Q: What does PBE0@PBE give for orthorhombic ordered Mg0.4Hg0.6Te in Imm2?
A: The theoretical smallest valence-to-conduction band gap at the same k-point is 1.736 eV.

Q: What does MACE-MPA-0 (machine-learned potential) give for orthorhombic dilithium sulfate in Cmcm?
A: The formation energy from the elements is -2.0 eV atom⁻¹.
In experiments on Li2SO4 (β, P21/c), the formation enthalpy is -343.33 kcal/mol.